Simulation summary

* clean (010) surface of β-Ga<sub>2</sub>O<sub>3</sub>, surface O atom (bonded to 2 Ga, and to Si of the adsorbate; level with the adsorbate-free surface's top heavy atom) beside reacted SiH2I2 (split into SiH2 (on O) and 2 × I (on Ga)), coverage 0.73 per nm²: r2SCAN+rVV10 (remark: the surface is metastable, as it has a lower form; other products may be lower) shortest bond length O-Ga 1.90 Å, longest bond length O-Ga 2.08 Å, bond length O-Si (to the adsorbate) 1.66 Å